Computed values

MgHgTe2 (space group I-42d), Hg vacancy, in the growth regime where the defect forms most readily by r2SCAN+rVV10 with HSE06 band edges (remark: further charges may be stable) → formation energy with Fermi level in mid gap 1.31 eV
Ag2TcCl6 (space group R-3) by r2SCAN+rVV10 → calculated band gap 1.50 eV
Sn0.5La0.5Te (space group Fm-3m), disordered solid solution by r2SCAN+rVV10 (remark: The cell didn't keep the structure that is given, since its atoms moved up to 2.1 Å from their sites and it was strained by 4%, so its values are those of a distorted form) → mean lengths of the given structures bonds (Sn–Te) 3.47 Å, mean lengths of the given structures bonds (La–Te) 3.27 Å
Ba5Se4S (space group Immm), N-on-S substitution by r2SCAN+rVV10 with HSE06 band edges → transition level above valence band (0/-1) 1.76 eV, transition level below conduction band (0/-1) 1.07 eV
chalcopyrite BeSnP2, Li-on-Be substitution, in the growth regime where the defect forms most readily by r2SCAN with HSE06 band edges → formation energy with Fermi level in mid gap 0.83 eV
Cu2HfIn (space group Fm-3m), (111) surface plane, terminated by half a layer of In, with Cu beneath by r2SCAN meta-GGA → surface energy 1.66 J/m²
MgSO4 (space group Pnma), (110) surface plane, O-terminated, with O beneath by r2SCAN meta-GGA → outer atoms move out from slab middle (O) 0.10 Å
chalcopyrite-ordered InGaAs2, Sn-on-In substitution by r2SCAN+rVV10 with HSE06 band edges (remark: further charges may be stable) → transition level above valence band (+1/0) 0.86 eV, transition level below conduction band (+1/0) 0.00 eV